formula  case  theory  remark  initial-state Ga 1s binding-energy shift (relative to its element's mean in the defect-free film) [eV]  initial-state Ga 1s binding-energy shift (relative to the same atom without the defect) [eV]
amorphous In-Ga oxide (In:Ga = 1:1)  Ga atom (bonded to 4 O; to 5 O without the defect; 2.35 Å from the defect) at interstitial H (charge +1; as a hydroxyl; nearest metals Ga at 2.3 Å, Ga at 2.3 Å, Ga at 2.5 Å, Ga at 2.9 Å and In at 3.2 Å)  DFT-r2SCAN  not checked against measurements; a learned potential made the glass; without the cell's charged background, about 0.2 eV higher per unit of positive charge; with the core hole its sign may differ  0.43  0.38
a-In–Ga–Zn–O with cation ratio In:Ga:Zn = 1:4:1  Ga atom (neighbours O at 1.83, 1.96, 1.98 and 2.05 Å; H at 1.67 Å; nearest metal Zn at 2.99 Å; 1.67 Å from the defect) at an O vacancy holding one H (charge -1; as H on metal; the missing O was bonded to 3 Ga; nearest metals Ga at 1.8 Å, Ga at 2.0 Å, Ga at 2.3 Å, In at 2.8 Å and Ga at 2.9 Å)  DFT-r2SCAN  not checked against measurements; a learned potential made the glass; metals trap two of the electrons, and in HSE06 such forms are almost never as stable as charge +1; includes a lasting rearrangement of the glass; without the cell's charged background, about 0.2 eV higher per unit of positive charge; with the core hole its sign may differ  0.61  0.41